Calculated properties

With HISS, we obtain for a thin (110)-oriented layer of Hf-Zr-Ag compound HfZrAg2 (ca. 7 Å thick, outermost zirconium exchanged for titanium) (remark: doubtful) a work function Φ of 3.9 eV.
Calculations on the (11-20) surface plane of trigonal Ru-Rh compound RuRh2 [P-3m1] (4.0 Å thick) with MS-PBEl yield a work function Φ of 4.2 eV.
With DFT-PBEsol, we obtain for the (110) surface plane of cubic Cr-Ir-Al compound CrIrAl2 [Fm-3m] (6.4 Å thick) a work function Φ of 4.9 eV.
With GAM, we obtain for the (100) surface plane of B19 NbPt (9.2 Å thick) a work function Φ of 4.5 eV.
Calculations on the (11-20) surface plane of trigonal niobium molybdenum nitride (NbMoN) [P3m1] (4.6 Å thick) with DFT-r2SCAN yield a work function Φ of 3.6 eV.
Calculations on the (110) surface plane of tetragonal Ta-Rh compound Ta4Rh [I4/m] (10.1 Å thick) with DFT (LDA) yield a work function Φ of 3.6 eV.
With DFT-HSE06, we obtain for the (110) surface plane of cubic Hf-Fe-Rh-Al compound HfFeRhAl [F-43m] (10.8 Å thick) (remark: doubtful) a work function Φ of 4.3 eV.
With DFT-r2SCAN, we obtain for the (0001) surface plane of trigonal titanium bismuth nitride (Ti6Bi2N) [P-3m1] (19.2 Å thick) a work function Φ of 3.9 eV.
With DFT-r2SCAN, we obtain for the (110) surface plane of cubic W-Mn-Ga compound WMn2Ga [Fm-3m] (8.3 Å thick) (remark: doubtful) a work function Φ of 4.6 eV.
Calculations on the (001) surface of HfTaGe [P4/nmm] (7.4 Å film) with optB88-vdW yield a work function Φ of 3.4 eV.
Calculations on the (11-20) surface plane of rhombohedral Ba-Ag-Cu compound Ba2AgCu [R3m] (6.9 Å thick) with SG4 yield a work function Φ of 2.5 eV.
Calculations on a thin (100)-oriented layer of Au-Ag compound Au8Ag3 (≈13-Å-thick layer, film plane {510} in the underlying cubic frame, outermost Au exchanged for Pt) with DFT-r2SCAN yield a work function Φ of 5.1 eV.